Compound  Case  Theory  Remark  Result
α-cristobalite SiO2(101) with 4.9 single silanols per nm²  O atom (in Cl3HMoO; bonded to H and Mo; accepting an H bond from O, donating an H bond to O) of the adsorbed product of the step O-MoCl4* + H2O → O-MoCl3(OH)* + HCl (earlier: MoCl5 binds at O-H and loses Cl as HCl), coverage 0.61 per nm²  PBEsol ΔSCF on r2SCAN+rVV10 geometries  its lab check passed, but had no case like this; the product may have lower forms  oxygen 1s ionisation energy referred to the adsorbate-free surface's vacuum level after calibration against a single measured line 537.78 eV; ΔBE(O 1s) vs. the substrate peak -0.17 eV
hydroxylated α-Al2O3(0001) surface with 15.3 bridging OH groups per nm²  O atom (bonded to C and Hf; accepting an H bond from O; one of 3 alike) of intact adsorbed Hf(OMe)4, coverage 0.73 per nm²  PBEsol ΔSCF on r2SCAN+rVV10 geometries  its lab check passed, but had no case like this  oxygen 1s ionisation energy referred to the adsorbate-free surface's vacuum level after calibration against a single measured line 535.22 eV; ΔBE(O 1s) vs. the substrate peak 0.88 eV
hydroxylated m-HfO2(-111) with terminal and bridging OH coverages of 2.3 and 2.3 nm⁻²  O atom (in C2H7OSi; bonded to H and Si, and to Hf of the surface) of the adsorbed product of the step O-SiMe2(NMe2)* + H2O → O-SiMe2(OH)* + HNMe2 (earlier: SiMe2(NMe2)2 binds at O-H and loses NMe2 as HNMe2), coverage 0.76 per nm²  HSE06 ΔSCF on r2SCAN+rVV10 geometries  its lab check passed, but had no case like this; the product may have lower forms  oxygen 1s ionisation energy referred to the adsorbate-free surface's vacuum level after calibration against a single measured line 538.24 eV; ΔBE(O 1s) vs. the substrate peak 3.05 eV
Mo(110)-(2×1) with 0.5 ML of O in threefold hollow sites  O atom (bonded to H and C, and to 2 Mo of the surface) of intact adsorbed iPrOH, coverage 0.89 per nm²  PBEsol ΔSCF on r2SCAN+rVV10 geometries  -  EB(O 1s) (EF = 0, calibrated to one experimental line) 533.62 eV